First-principles data

Crystal & Space group & Case & Theory & Remark & Result \\
\hline
cubic yttria & - & vanadium on the Y site, Y site with 6 O ligands, mean bond length 2.28 Å, net spin moment 0 μB when the charge is +2 and 1 μB when it is +1 & r2SCAN & such values missed their lab check & Franck–Condon energy E$_{FC}$ in final charge state +2, from the ground-state geometry of initial charge state +1 1.06 eV; S$_{HR}$ in charge state +2, from the geometry of charge state +1 26; effective vibrational energy ħΩ of the charge +2 state along the +2/+1 configuration coordinate 34 meV; Franck–Condon energy E$_{FC}$ in final charge state +1, from the ground-state geometry of initial charge state +2 1.22 eV; S$_{HR}$ in charge state +1, from the geometry of charge state +2 35; effective vibrational energy ħΩ of the charge +1 state along the +2/+1 configuration coordinate 30 meV \\
aluminum nitride & - & Mg$_{Al}$–V$_{Al}$ complex, net magnetization 2 μB (q = +2), 1 μB (q = +1), metastable geometry for q = +1 & DD-r2SCAN & the same atoms are lower as another defect; one charge is never the lowest (negative U); such values missed their lab check & Franck–Condon energy E$_{FC}$ in final charge state +2, from the ground-state geometry of initial charge state +1 0.84 eV; S$_{HR}$ in charge state +2, from the geometry of charge state +1 12; effective vibrational energy ħΩ of the charge +2 state along the +2/+1 configuration coordinate 63 meV; Franck–Condon energy E$_{FC}$ in final charge state +1, from the ground-state geometry of initial charge state +2 0.84 eV; S$_{HR}$ in charge state +1, from the geometry of charge state +2 12; effective vibrational energy ħΩ of the charge +1 state along the +2/+1 configuration coordinate 65 meV \\
beta-gallium(III) oxide & C2/m & Zr$_{Ga}$–V$_{Ga}$ complex, Ga sites: CN = 4 to O, d$_{avg}$ = 1.84 Å, and CN = 4 to O, d$_{avg}$ = 1.84 Å, M = 2 μB (q = +2), 1 μB (q = +1) & r2SCAN & the same atoms are lower as another defect; one charge is never the lowest (negative U); the spin is unsure; the pair isn't bound at some charges; such values missed their lab check & Franck–Condon energy E$_{FC}$ in final charge state +1, from the ground-state geometry of initial charge state +2 2.18 eV \\
wurtzite GaN & P63mc & Fe on Ga's site next to In on Ga's site, net spin 4 μB at charge +1 and 5 μB at charge 0 & HSE06 & from an extrapolated curve; such values missed their lab check & Franck–Condon energy E$_{FC}$ in final charge state +1, from the ground-state geometry of initial charge state 0 0.34 eV; S$_{HR}$ in charge state +1, from the geometry of charge state 0 6.5 \\
rutile GeO2 & P42/mnm & Co on Ge's site, net spin 2 μB at charge -1 and 3 μB at charge -2, in a metastable form at charge -1 & DD-r2SCAN & a lower electronic state was found; such values missed their lab check & Franck–Condon energy E$_{FC}$ in final charge state -1, from the ground-state geometry of initial charge state -2 1.10 eV; S$_{HR}$ in charge state -1, from the geometry of charge state -2 15; effective vibrational energy ħΩ of the charge -1 state along the -1/-2 configuration coordinate 67 meV; Franck–Condon energy E$_{FC}$ in final charge state -2, from the ground-state geometry of initial charge state -1 1.19 eV; S$_{HR}$ in charge state -2, from the geometry of charge state -1 16; effective vibrational energy ħΩ of the charge -2 state along the -1/-2 configuration coordinate 67 meV \\
C & Fd-3m & interstitial C next to interstitial H, net spin 1 μB at charge 0 and 0 μB at charge -1 & HSE06 & such values missed their lab check & Franck–Condon energy E$_{FC}$ in final charge state 0, from the ground-state geometry of initial charge state -1 0.06 eV; S$_{HR}$ in charge state 0, from the geometry of charge state -1 0.67; effective vibrational energy ħΩ of the charge 0 state along the 0/-1 configuration coordinate 92 meV; Franck–Condon energy E$_{FC}$ in final charge state -1, from the ground-state geometry of initial charge state 0 0.06 eV; S$_{HR}$ in charge state -1, from the geometry of charge state 0 0.66; effective vibrational energy ħΩ of the charge -1 state along the 0/-1 configuration coordinate 91 meV \\
monoclinic hafnia & - & Ni$_{i}$, spin magnetic moments of 1 and 0 μB in charge states +3 and +2, respectively & r2SCAN & from an extrapolated curve; such values missed their lab check & Franck–Condon energy E$_{FC}$ in final charge state +3, from the ground-state geometry of initial charge state +2 0.74 eV; S$_{HR}$ in charge state +3, from the geometry of charge state +2 23 \\
monoclinic zirconium dioxide & P2$_1$/c & Zr$_{i}$, spin magnetic moments of 0 and 1 μB in charge states +4 and +3, respectively & r2SCAN & such values missed their lab check & Franck–Condon energy E$_{FC}$ in final charge state +4, from the ground-state geometry of initial charge state +3 0.78 eV; S$_{HR}$ in charge state +4, from the geometry of charge state +3 15; effective vibrational energy ħΩ of the charge +4 state along the +4/+3 configuration coordinate 43 meV; Franck–Condon energy E$_{FC}$ in final charge state +3, from the ground-state geometry of initial charge state +4 0.78 eV; S$_{HR}$ in charge state +3, from the geometry of charge state +4 15; effective vibrational energy ħΩ of the charge +3 state along the +4/+3 configuration coordinate 43 meV \\
α-stannous oxide & - & Ti$_{i}$ & DD-RSH-CAM & an unsure finite-size correction; a lower state may be missing; unreliable, as a larger cell changes the relaxation energy greatly; this method missed its lab check on levels & Franck–Condon relaxation energy on hole trapping by the +1 charge state 0.40 eV \\
α-quartz silicon dioxide & - & N$_{O}$–F$_{i}$ complex, spin magnetic moments of 1 and 0 μB in charge states +1 and 0, respectively & r2SCAN & from an extrapolated curve; such values missed their lab check & Franck–Condon energy E$_{FC}$ in final charge state +1, from the ground-state geometry of initial charge state 0 1.16 eV; S$_{HR}$ in charge state +1, from the geometry of charge state 0 21 \\
cubic BAs & F-43m & vanadium (V, which isn't a vacancy) on B's site, net spin 2 μB at charge 0 and 3 μB at charge -1, in a metastable form at charge -1 & HSE06 & such values missed their lab check & Franck–Condon energy E$_{FC}$ in final charge state 0, from the ground-state geometry of initial charge state -1 0.26 eV; S$_{HR}$ in charge state 0, from the geometry of charge state -1 18; effective vibrational energy ħΩ of the charge 0 state along the 0/-1 configuration coordinate 14 meV; Franck–Condon energy E$_{FC}$ in final charge state -1, from the ground-state geometry of initial charge state 0 0.21 eV; S$_{HR}$ in charge state -1, from the geometry of charge state 0 16; effective vibrational energy ħΩ of the charge -1 state along the 0/-1 configuration coordinate 13 meV \\
HZO & Pc & W$_{Hf}$–H$_{i}$ complex, net magnetization 2 μB (q = +1), 1 μB (q = 0), metastable geometry for q = +1 & r2SCAN & a lower electronic state was found; such values missed their lab check & Franck–Condon energy E$_{FC}$ in final charge state +1, from the ground-state geometry of initial charge state 0 2.69 eV \\
silicon & - & S$_{Si}$–Se$_{Si}$ complex, spin magnetic moments of 0 and 1 μB in charge states +2 and +1, respectively & r2SCAN & such values missed their lab check & Franck–Condon energy E$_{FC}$ in final charge state +2, from the ground-state geometry of initial charge state +1 0.02 eV; S$_{HR}$ in charge state +2, from the geometry of charge state +1 0.85; effective vibrational energy ħΩ of the charge +2 state along the +2/+1 configuration coordinate 24 meV; Franck–Condon energy E$_{FC}$ in final charge state +1, from the ground-state geometry of initial charge state +2 0.02 eV; S$_{HR}$ in charge state +1, from the geometry of charge state +2 0.83; effective vibrational energy ħΩ of the charge +1 state along the +2/+1 configuration coordinate 23 meV \\
IGZO & P2/m & Ga$_{Zn}$–V$_{Zn}$ complex, cation-ordered structure, total magnetic moment 1 μB for q = +2 and 0 μB for q = +1 & DD-r2SCAN & one charge is never the lowest (negative U); such values missed their lab check & Franck–Condon energy E$_{FC}$ in final charge state +2, from the ground-state geometry of initial charge state +1 1.46 eV; S$_{HR}$ in charge state +2, from the geometry of charge state +1 40; effective vibrational energy ħΩ of the charge +2 state along the +2/+1 configuration coordinate 33 meV; Franck–Condon energy E$_{FC}$ in final charge state +1, from the ground-state geometry of initial charge state +2 1.64 eV; S$_{HR}$ in charge state +1, from the geometry of charge state +2 42; effective vibrational energy ħΩ of the charge +1 state along the +2/+1 configuration coordinate 36 meV \\
corundum (aluminum oxide) & - & W$_{Al}$, spin magnetic moments of 0 and 1 μB in charge states -3 and -4, respectively & r2SCAN & one charge is never the lowest (negative U); a lower electronic state was found; an unsure charge correction; a lower state was found; such values missed their lab check & Franck–Condon energy E$_{FC}$ in final charge state -3, from the ground-state geometry of initial charge state -4 1.79 eV \\
4H-silicon carbide & - & Mg$_{Si}$–Mg$_{Si}$ complex, kk configuration on Si sites, total magnetic moment 2 μ_B for q = -2 and 1 μ_B for q = -3 & HISS & the spin is unsure; the pair isn't bound at some charges; such values missed their lab check & Franck–Condon energy E$_{FC}$ in final charge state -2, from the ground-state geometry of initial charge state -3 0.43 eV; S$_{HR}$ in charge state -2, from the geometry of charge state -3 6.0; effective vibrational energy ħΩ of the charge -2 state along the -2/-3 configuration coordinate 65 meV; Franck–Condon energy E$_{FC}$ in final charge state -3, from the ground-state geometry of initial charge state -2 0.50 eV; S$_{HR}$ in charge state -3, from the geometry of charge state -2 6.5; effective vibrational energy ħΩ of the charge -3 state along the -2/-3 configuration coordinate 71 meV \\
gallium(III) arsenide & - & Zn$_{Ga}$–V$_{As}$ complex, net magnetization 1 μB (q = +1), 0 μB (q = 0), metastable geometry for q = 0 & r2SCAN & one charge is never the lowest (negative U); one charge would lose its carrier to a band; such values missed their lab check & Franck–Condon energy E$_{FC}$ in final charge state 0, from the ground-state geometry of initial charge state +1 0.67 eV \\
c-indium(III) oxide & - & N$_{O}$, spin magnetic moments of 0 and 1 μB in charge states +1 and 0, respectively & HISS & one charge is never the lowest (negative U); a lower electronic state was found; from an extrapolated curve; such values missed their lab check & Franck–Condon energy E$_{FC}$ in final charge state 0, from the ground-state geometry of initial charge state +1 4.47 eV \\
zircon-type hafnium orthosilicate & - & N$_{O}$, spin magnetic moments of 1 and 2 μB in charge states +4 and +3, respectively & HSE06 & it has rearranged away from the named sites; the same atoms are lower as another defect; one charge is never the lowest (negative U); the spin is unsure; such values missed their lab check & Franck–Condon energy E$_{FC}$ in final charge state +3, from the ground-state geometry of initial charge state +4 0.52 eV \\
beta-silicon nitride & P6$_3$/m & Tc$_{Si}$, spin magnetic moments of 0 and 1 μB in charge states -1 and -2, respectively & DD-r2SCAN & a lower electronic state was found; such values missed their lab check & Franck–Condon energy E$_{FC}$ in final charge state -1, from the ground-state geometry of initial charge state -2 0.95 eV; S$_{HR}$ in charge state -1, from the geometry of charge state -2 22; effective vibrational energy ħΩ of the charge -1 state along the -1/-2 configuration coordinate 37 meV; Franck–Condon energy E$_{FC}$ in final charge state -2, from the ground-state geometry of initial charge state -1 0.81 eV; S$_{HR}$ in charge state -2, from the geometry of charge state -1 19; effective vibrational energy ħΩ of the charge -2 state along the -1/-2 configuration coordinate 35 meV \\
zinc(II) oxide & - & Cu$_{Zn}$–H$_{i}$ complex, spin magnetic moments of 1 and 0 μB in charge states +1 and 0, respectively & HISS & such values missed their lab check & Franck–Condon energy E$_{FC}$ in final charge state +1, from the ground-state geometry of initial charge state 0 1.00 eV; S$_{HR}$ in charge state +1, from the geometry of charge state 0 28; effective vibrational energy ħΩ of the charge +1 state along the +1/0 configuration coordinate 32 meV; Franck–Condon energy E$_{FC}$ in final charge state 0, from the ground-state geometry of initial charge state +1 0.97 eV; S$_{HR}$ in charge state 0, from the geometry of charge state +1 28; effective vibrational energy ħΩ of the charge 0 state along the +1/0 configuration coordinate 30 meV \\
gallium(III) phosphide & - & Re$_{Ga}$, spin magnetic moments of 1 and 0 μB in charge states +1 and 0, respectively & HISS & such values missed their lab check & Franck–Condon energy E$_{FC}$ in final charge state +1, from the ground-state geometry of initial charge state 0 0.10 eV; S$_{HR}$ in charge state +1, from the geometry of charge state 0 3.6; effective vibrational energy ħΩ of the charge +1 state along the +1/0 configuration coordinate 24 meV; Franck–Condon energy E$_{FC}$ in final charge state 0, from the ground-state geometry of initial charge state +1 0.10 eV; S$_{HR}$ in charge state 0, from the geometry of charge state +1 3.6; effective vibrational energy ħΩ of the charge 0 state along the +1/0 configuration coordinate 25 meV \\
anatase (titania) & - & N$_{O}$, net magnetization 1 μB (q = +2), 0 μB (q = +1), metastable geometry for q = +1 & HSE06 & one charge is never the lowest (negative U); it has rearranged away from the named sites; a lower electronic state was found; such values missed their lab check & Franck–Condon energy E$_{FC}$ in final charge state +2, from the ground-state geometry of initial charge state +1 1.36 eV; Franck–Condon energy E$_{FC}$ in final charge state +1, from the ground-state geometry of initial charge state +2 1.29 eV \\
wurtzite beryllia & P6$_3$mc & V$_{O}$, spin magnetic moments of 1 and 0 μB in charge states +1 and 0, respectively & HSE06 & such values missed their lab check & Franck–Condon energy E$_{FC}$ in final charge state +1, from the ground-state geometry of initial charge state 0 1.89 eV; S$_{HR}$ in charge state +1, from the geometry of charge state 0 23; effective vibrational energy ħΩ of the charge +1 state along the +1/0 configuration coordinate 74 meV; Franck–Condon energy E$_{FC}$ in final charge state 0, from the ground-state geometry of initial charge state +1 1.84 eV; S$_{HR}$ in charge state 0, from the geometry of charge state +1 21; effective vibrational energy ħΩ of the charge 0 state along the +1/0 configuration coordinate 81 meV \\
calcium fluoride & Fm$\bar{3}$m & V$_{Ca}$, spin magnetic moments of 0 and 1 μB in charge states 0 and -1, respectively & DD-r2SCAN & a lower electronic state was found; such values missed their lab check & Franck–Condon energy E$_{FC}$ in final charge state 0, from the ground-state geometry of initial charge state -1 4.62 eV; Franck–Condon energy E$_{FC}$ in final charge state -1, from the ground-state geometry of initial charge state 0 6.35 eV \\
tetragonal STO & - & Mg$_{Ti}$, spin magnetic moments of 1 and 0 μB in charge states -1 and -2, respectively & HISS & one charge is never the lowest (negative U); depends on the cell's size; may include a distortion of the host itself; from an extrapolated curve; such values missed their lab check & Franck–Condon energy E$_{FC}$ in final charge state -1, from the ground-state geometry of initial charge state -2 1.34 eV; S$_{HR}$ in charge state -1, from the geometry of charge state -2 34 \\
rutile stannic oxide & - & Ca$_{Sn}$, spin magnetic moments of 1 and 0 μB in charge states -1 and -2, respectively & HSE06 & such values missed their lab check & Franck–Condon energy E$_{FC}$ in final charge state -1, from the ground-state geometry of initial charge state -2 0.80 eV; S$_{HR}$ in charge state -1, from the geometry of charge state -2 23; effective vibrational energy ħΩ of the charge -1 state along the -1/-2 configuration coordinate 27 meV; Franck–Condon energy E$_{FC}$ in final charge state -2, from the ground-state geometry of initial charge state -1 1.27 eV; S$_{HR}$ in charge state -2, from the geometry of charge state -1 35; effective vibrational energy ħΩ of the charge -2 state along the -1/-2 configuration coordinate 32 meV \\
rhombohedral LaAlO3 & R-3c & Sc on Al's site, net spin 1 μB at charge +1 and 0 μB at charge 0 & DD-r2SCAN & from an extrapolated curve; such values missed their lab check & Franck–Condon energy E$_{FC}$ in final charge state +1, from the ground-state geometry of initial charge state 0 1.00 eV; S$_{HR}$ in charge state +1, from the geometry of charge state 0 27 \\
cadmium telluride & - & Zr$_{Cd}$, spin magnetic moments of 0 and 1 μB in charge states +2 and +1, respectively & HSE06 & such values missed their lab check & Franck–Condon energy E$_{FC}$ in final charge state +2, from the ground-state geometry of initial charge state +1 0.25 eV; S$_{HR}$ in charge state +2, from the geometry of charge state +1 17; effective vibrational energy ħΩ of the charge +2 state along the +2/+1 configuration coordinate 14 meV; Franck–Condon energy E$_{FC}$ in final charge state +1, from the ground-state geometry of initial charge state +2 0.25 eV; S$_{HR}$ in charge state +1, from the geometry of charge state +2 17; effective vibrational energy ħΩ of the charge +1 state along the +2/+1 configuration coordinate 14 meV \\
disilicon dinitride oxide & Cmc2$_1$ & O$_{N}$, net magnetization 0 μB (q = -1), 1 μB (q = -2), metastable geometry for q = -1 & DD-r2SCAN & one charge is never the lowest (negative U); from an extrapolated curve; such values missed their lab check & Franck–Condon energy E$_{FC}$ in final charge state -2, from the ground-state geometry of initial charge state -1 2.22 eV; S$_{HR}$ in charge state -2, from the geometry of charge state -1 63 \\
hexagonal La2O3 & P-3m1 & Ge on La's site, net spin 0 μB at charge +1 and 1 μB at charge 0 & HSE06 & one charge is never the lowest (negative U); such values missed their lab check & Franck–Condon energy E$_{FC}$ in final charge state +1, from the ground-state geometry of initial charge state 0 2.01 eV; S$_{HR}$ in charge state +1, from the geometry of charge state 0 59; effective vibrational energy ħΩ of the charge +1 state along the +1/0 configuration coordinate 32 meV; effective vibrational energy ħΩ of the charge 0 state along the +1/0 configuration coordinate 31 meV \\
magnesia & - & Os$_{Mg}$, spin magnetic moments of 2 and 1 μB in charge states +2 and +1, respectively & HISS & such values missed their lab check & Franck–Condon energy E$_{FC}$ in final charge state +2, from the ground-state geometry of initial charge state +1 1.24 eV; S$_{HR}$ in charge state +2, from the geometry of charge state +1 15; effective vibrational energy ħΩ of the charge +2 state along the +2/+1 configuration coordinate 81 meV; Franck–Condon energy E$_{FC}$ in final charge state +1, from the ground-state geometry of initial charge state +2 1.26 eV; S$_{HR}$ in charge state +1, from the geometry of charge state +2 15; effective vibrational energy ħΩ of the charge +1 state along the +2/+1 configuration coordinate 79 meV \\